Calculated properties

| Compound | Space group | experimental value | Theory | E_form [eV atom⁻¹] |
|---|---|---|---|---|
| Ta7Ni6 | R-3m | - | DFT (r2SCAN) | -0.27 |
| Ru3Sc5 | P63/mcm | - | DFT (r2SCAN) | -0.45 |
| Hf6KN8 | P2/m | - | DFT (r2SCAN) | -1.72 |
| PdTe2 | Pnnm | PdTe2 (P-3m1): formation enthalpy = -75.75 kJ/mol (298.15 K, solution calorimetry) | DFT (r2SCAN) | -0.28 |